First-principles data

With PBEsol on rescaled r2SCAN geometries, we obtain for interstitial O paired with Ta substituting for Mo in Mo (space group Im3̄m) (supercell of 108 sites, pair distance 1.94 Å, 3 shared host neighbours, O with 4 neighbouring Mo) (remark: not checked against measurements) an E_bind (> 0 attractive, < 0 repulsive) of -0.013 eV.

With RPBE on rescaled r2SCAN geometries, we obtain for the H-S pair (interstitial H and S on Ru's site) in Ru (space group P63/mmc) (96-site supercell, 2.17 Å apart, sharing no host neighbours, H beside 3 Ru) (remark: not checked against measurements) an E_bind (> 0 attractive, < 0 repulsive) of 0.066 eV.